Calculated properties

| Crystal | Space group | System | Functional | E_f [eV] |
|---|---|---|---|---|
| orthorhombic GeS | - | V_Ge^0 defect, in the germanium-rich limit | r2SCAN+rVV10 | 1.5 |
| Tm2Mg3Ru | P4/mmm | neutral Tm vacancy, Tm-rich | DFT (r2SCAN) | 3.1 |
| IrVO5 | C2/c, no. 15 | Vac_V^0 defect, in the vanadium-rich limit | r2SCAN+U | 9.9 |
| Li4Zr3S8 | R-3m, no. 166 | V_S^0 defect, in the sulfur-rich limit | DFT (r2SCAN) | 2.5 |
| MnPdGe | P-62m | neutral Mn vacancy, Mn-rich | DFT (r2SCAN) | 1.0 |
| InAlTe2 | I4/mcm | neutral In vacancy, In-rich | r2SCAN+rVV10 | 0.2 |
| rhombohedral BiAlO3 | R3c | neutral O vacancy, O-rich | r2SCAN+rVV10 | 5.4 |
| V2P3O10 | P2_1/m, no. 11 | Vac_V^0 defect, in the vanadium-rich limit | r2SCAN+U | 4.3 |